Gd3ZrO (space group #221)
functional: r²SCAN
largest site-resolved magnetic moment: 7.06 μ_B
volume magnetization μ_0M: 0.00 T
Fermi-level spin polarization magnitude: 0.00 %
FM stabilisation energy against the most favourable competing order: -29 meV per magnetic atom